Crystal  Symmetry  System  measured  Theory  Remark  Conduction band minimum below the vacuum level [eV]
rhombohedral SnSe<sub>2</sub>  No. 166  (10-17) slab, terminated by Se over Sn, from the bulk band edges  SnSe2 (P-3m1): electron affinity 5.18 eV (n-type)  r2SCAN+rVV10  -  5.62
AgMg2InTe4  I-42m  (001) surface, ending in half a plane of Mg over 2 Te, from the bulk band edges  -  r2SCAN+rVV10  -  4.76
orthorhombic NaGaH<sub>4</sub>  No. 63  (100) slab, terminated by H over NaGaH<sub>2</sub>, from the bulk band edges  -  HSE06 hybrid DFT  -  1.57
SrYBS4  P21/m  (001) surface, ending in Sr over S, from the bulk band edges  -  r2SCAN meta-GGA  -  1.22
rhombohedral Mg<sub>3</sub>WO<sub>6</sub>  No. 148  (11-20) slab, terminated by half a plane of Mg over O, from the bulk band edges  -  r2SCAN meta-GGA  -  1.96
xenotime HoPO<sub>4</sub>  -  (100) slab, terminated by O over HoPO<sub>2</sub>, from the bulk band edges  -  HSE06 hybrid DFT  4f levels left out  0.82
glaserite-type Cs<sub>3</sub>NaMo<sub>2</sub>O<sub>8</sub>  -  (0001) slab, terminated by half a plane of Cs over O, from the bulk band edges  -  r2SCAN meta-GGA  -  1.70
monoclinic AgS<sub>2</sub>O<sub>6</sub>F<sub>2</sub>  No. 14  (010) slab, terminated by half a plane of F over O, half a plane of O, S, S, O, O, 2 O (out of 3 O), half a plane of F and 2 Ag, from the bulk band edges  -  r2SCAN meta-GGA  -  7.47
rhombohedral MnZr(BO<sub>3</sub>)<sub>2</sub>  No. 148  (10-14) slab, terminated by O over O and MnZrB<sub>2</sub>O<sub>2</sub>, from the bulk band edges  -  HSE06 hybrid DFT  -  2.50
orthorhombic BeGeN<sub>2</sub>  No. 33  (010) slab, terminated by BeGeN<sub>2</sub> over BeGeN<sub>2</sub>, from the bulk band edges  -  r2SCAN meta-GGA  -  2.28
monoclinic Na<sub>6</sub>(PO<sub>4</sub>)<sub>2</sub>·H<sub>2</sub>O  No. 15  (001) slab, terminated by O over Na, from the bulk band edges  -  HSE06 hybrid DFT  -  0.05
chalcopyrite CuAlSe<sub>2</sub>  No. 122  (101) slab, terminated by Se over Al, Se and Al, from the bulk band edges  -  HSE06 hybrid DFT  -  3.73
rhombohedral Ba<sub>2</sub>SrTeO<sub>6</sub>  No. 148  (0001) slab, terminated by half a plane of Sr over Ba, from the bulk band edges  -  HSE06 hybrid DFT  -  -1.17
rhombohedral Sr<sub>2</sub>RhRuO<sub>6</sub>  No. 148  (10-14) slab, terminated by half a plane of O over half a plane of O and Sr<sub>2</sub>RhRuO<sub>2</sub>, from the bulk band edges  -  r2SCAN meta-GGA  -  5.07
orthorhombic Ag<sub>2</sub>CdGeS<sub>4</sub>  No. 31  (110) slab, terminated by Cd over S, from the bulk band edges  -  r2SCAN meta-GGA  -  4.50
orthorhombic CuHgSCl  No. 51  (010) slab, terminated by HgS over CuCl, from the bulk band edges  -  r2SCAN+rVV10  -  3.70